compound, space group, case, functional, remark, E_f [eV]
TaFeSb, #119, "neutral Ta-on-Fe antisite defect, (001) biaxial strain ε = -0.5% (indexed on the ordered crystal's axes), 24 atoms per cell, elemental reference states", MACE-MPA-0 (machine-learned potential), -, 3.49
TiGeO4, Cmmm, "neutral O vacancy (next to 1 Ge and 2 Ti), 24-atom cell, from the pure elements", DFT-PBE, -, 4.08
Sn3Ge3Si2, #156, "neutral Sn-on-Si antisite defect (next to 1 Ge and 3 Sn), 32-atom supercell, elemental reference states", DFT-r2SCAN, doubtful: it includes the strain energy of another functional's geometry, 0.05
YLuCl6, #174, "neutral Cl vacancy (next to 8 Cl, 2 Lu and 1 Y), 24-atom supercell, elemental reference states", DFT-r2SCAN, -, 4.27
trigonal IrTe2, -, "neutral Ir vacancy, 27-atom cell, Ir-rich growth conditions", PET-MAD-S 1.6 (machine-learned potential), doubtful: it includes the strain energy of another functional's geometry, 1.70
Cu2GaAlO4, P-3m1, "neutral Cu vacancy, 32-atom cell, from the pure elements", MACE-MPA-0 (machine-learned potential), -, 0.70
Mo2S3Se, #164, "neutral S-on-Se antisite defect, 36-atom supercell, elemental reference states", MACE-MPA-0+D3(BJ) (machine-learned potential), -, -0.55
zinc-blende InP, -, "neutral P-on-In antisite defect, 32-atom cell, In-rich growth conditions", DFT-PBE, -, 2.68
Sn2GeSi3N8, #44, "neutral F interstitial, 28-atom supercell, elemental reference states", SevenNet-l3i5 (machine-learned potential), -, -1.19
spinel MgGa2O4, Fd-3m, "neutral Mg vacancy, 28-atom cell, from the pure elements", revPBE, doubtful: it includes the strain energy of another functional's geometry, 8.40
BaCd2P2, #164, "neutral Ba vacancy, 30-atom supercell, elemental reference states", WC, doubtful: it includes the strain energy of another functional's geometry, 4.79
GaAl5P3As3, #156, "neutral P-on-As antisite defect (site 2 of 3), 48-atom supercell, elemental reference states", DFT (LDA), doubtful: it includes the strain energy of another functional's geometry, -0.15
HfTaN2, P-6m2, "neutral N vacancy, 36-atom cell, from the pure elements", PET-MAD-S 1.6 (machine-learned potential), -, 2.62
orthorhombic PtSi, -, "neutral native Si interstitial, 32-atom cell, Pt-rich growth conditions", DFT (LDA), doubtful: it includes the strain energy of another functional's geometry, 5.31
Cd6Se5Te, #146, "neutral native Te interstitial, 24-atom supercell, elemental reference states", DFT-PBEsol, -, 1.95
TiSnS2Te2, #156, "neutral S vacancy (next to 3 Ti), 24-atom supercell, elemental reference states", r2SCAN+D3(BJ), -, 3.54
In3AlP3Sb, #160, "neutral Al vacancy, 32-atom supercell, elemental reference states", DFT-r2SCAN, doubtful, 3.74
EuIn2As2, #194, "neutral native In interstitial, 30-atom supercell, elemental reference states", DFT-PBEsol, -, 1.57
FeSbO4, F222, "neutral Fe interstitial, 36-atom cell, from the pure elements", DFT-PBE, -, 0.94
Ge3Si5, #35, "neutral Ge vacancy (next to 1 Ge and 3 Si), 32-atom cell, Ge-rich growth conditions", DFT-PBEsol, -, 3.12
tetragonal rutile SnO2, -, "neutral Sn vacancy, 24-atom cell, O-rich growth conditions", MACE-MPA-0 (machine-learned potential), -, 6.26
Ga3As2P, #119, "neutral As-on-P antisite defect, 30-atom supercell, elemental reference states", LAK, doubtful: it includes the strain energy of another functional's geometry, 0.27
PbCdSeTe, #160, "neutral Pb vacancy, 28-atom supercell, elemental reference states", DFT-r2SCAN, -, 1.96
Li6O2ClBr, #123, "neutral Li vacancy (10-fold site), 30-atom supercell, elemental reference states", DFT-PBE, -, 3.60
AlSb, #156, "neutral Sb vacancy, biaxially strained by +1% in the (0001) plane, supercell of 36 atoms, aluminum-rich", PET-OMat-S (machine-learned potential), -, 3.10
InGa3N4, Pm, "neutral Ga vacancy (site 3 of 3), 32-atom cell, from the pure elements", DFT-PBE, -, 6.75
Pd3Ru, #194, "neutral Pd-on-Ru antisite defect, 24-atom cell, Ru-rich growth conditions", revTPSS, doubtful: it includes the strain energy of another functional's geometry, -1.10
CuZr2Sb3, #115, "neutral Sb vacancy (8-fold site), 24-atom supercell, elemental reference states", DFT-PBE, doubtful: it includes the strain energy of another functional's geometry, 2.87
Al3InP2Sb2, #1, "neutral P-on-Sb antisite defect (next to 4 Al), 32-atom supercell, elemental reference states", PBE+rVV10L, doubtful: it includes the strain energy of another functional's geometry, -0.54
Mo2SSe3, #156, "neutral Mo vacancy (next to 3 S and 3 Se), 24-atom supercell, elemental reference states", DFT (LDA), doubtful: it includes the strain energy of another functional's geometry, 5.91
HfTiTe4, P-3m1, "neutral Ti-on-Te antisite (next to 3 Hf), 24-atom cell, from the pure elements", PBE+D3(BJ), -, 3.26
15R-SiC, -, "neutral Si-on-C antisite defect (site 2 of 5), 40-atom cell, C-rich growth conditions", PBE+D3(BJ), doubtful: it includes the strain energy of another functional's geometry, 5.12